Task: estimate the r2SCAN+rVV10 result for Pr(0001) on a Ca$_4$Bi$_2$O(001) substrate (remark: this method failed a lab check: work of separation).
Answer: work of separation 1.03 J/m²